First-principles data

At the HSE06 ΔSCF on r2SCAN+rVV10 geometries level, a C atom (bonded to 3 H and O) of intact adsorbed SiMe3(OMe) on dehydrated a-SiO₂ (strained, exposed Si sites, 1.4 free OH nm⁻²) (coverage 0.69 per nm²) (remark: not checked against measurements; one small patch, and a learned potential made the glass; the surface is metastable, as it has a lower form) shows a core-level C 1s binding-energy shift (relative to C bonded to 3 H and O in gaseous SiMe3(OMe)) of 1.11 eV.

At the PBEsol ΔSCF on r2SCAN+rVV10 geometries level, a C atom (in C4H9O; bonded to 2 H and 2 C; one of 2 alike) of reacted butanal (turned into C4H9O (with H from the slab, on Si)) on Si(100)-(2×1), with one H on each dimer atom (coverage 0.85 per nm²) (remark: not checked against measurements; other products may be lower) shows a core-level C 1s binding-energy shift (relative to C bonded to 2 H and 2 C in gaseous butanal, 1.52 and 1.52 Å from its heavy neighbours) of -1.70 eV.

At the r2SCAN ΔSCF on r2SCAN+rVV10 geometries level, a C atom (bonded to H, N and C, and to Mo of the surface; one of 2 alike) of intact adsorbed 1,3-dimethylimidazol-2-ylidene on adsorbate-free Mo (110) facet (coverage 0.89 per nm²) (remark: not checked against measurements) shows a core-level C 1s binding-energy shift (relative to C bonded to H, C and N in gaseous IMe, after adding the adsorbate-free surface's work function) of -1.12 eV, an initial-state part of the C 1s shift (relative to C bonded to H, C and N in gaseous IMe, after adding the adsorbate-free surface's work function) of 1.93 eV and a final-state (screening) part of the C 1s shift (relative to C bonded to H, C and N in gaseous IMe, after adding the adsorbate-free surface's work function) of -3.05 eV.

According to HSE06 ΔSCF on r2SCAN+rVV10 geometries, a C atom (bonded to 3 H and C; one of 3 alike) of intact adsorbed AlEt3 on hydroxyl-covered monoclinic HfO₂(1̄11) with OH densities of 2.3 nm⁻² (terminal) and 2.3 nm⁻² (bridging) (coverage 0.76 per nm²) (remark: not checked against measurements; a bond of the surface opens) has a C 1s binding energy shift relative to C bonded to 3 H and C in gas-phase AlEt3 of -1.05 eV.

At the HSE06 ΔSCF on r2SCAN+rVV10 geometries level, a C atom (in C2H5S; bonded to 3 H and C) of the adsorbed product of the step OH* + EtSH → SEt* + H2O on hydroxylated (0001) surface of hexagonal La₂O₃ with 10.0 OH groups per nm² (coverage 0.83 per nm²) (remark: not checked against measurements; one of several forms of this termination; the surface is metastable, as it has a lower form; the product may have lower forms; a little less sure, as it converged slowly) shows a C 1s binding energy shift relative to C bonded to 3 H and C in gas-phase ethanethiol of -1.62 eV.

At the RPBE ΔSCF on r2SCAN+rVV10 geometries level, a C atom (bonded to 3 H and Al) of intact adsorbed AlMe3 on (0001) face of ruthenium with 25% of its hcp hollows filled by oxygen in a 2×2 superstructure (coverage 0.99 per nm²) (remark: not checked against measurements; partly dissociated, with a bond stretched by over 18%; at best metastable, as a reacted form is lower) shows a ΔEB(C 1s) relative to C bound to 3 H and Al in gaseous Me3Al, after adding the work function Φ of the adsorbate-free surface of -0.96 eV.

According to RPBE ΔSCF on r2SCAN+rVV10 geometries, a C atom (bonded to O and 2 C) of intact adsorbed acetylacetone (enol) on Ir(111), with a quarter layer of O in fcc hollows (2×2) (coverage 0.98 per nm²) (remark: not checked against measurements; a bond of the surface opens) has a core-level C 1s binding-energy shift (relative to C bonded to O and 2 C in gaseous Hacac, 1.25, 1.43 and 1.50 Å from its heavy neighbours, after adding the adsorbate-free surface's work function) of -1.58 eV.

According to RPBE ΔSCF on r2SCAN+rVV10 geometries, a C atom (bonded to 2 H and 2 C; one of 2 alike) of intact adsorbed tricarbonyl(1,3-cyclohexadiene)ruthenium on clean (110)-oriented RuAl surface (coverage 1.00 per nm²) (remark: not checked against measurements; a charge-transfer final state, so the main line may lie higher) has a core-level C 1s binding-energy shift (relative to C bonded to 2 H and 2 C in gaseous Ru(chd)(CO)3, after adding the adsorbate-free surface's work function) of -1.27 eV.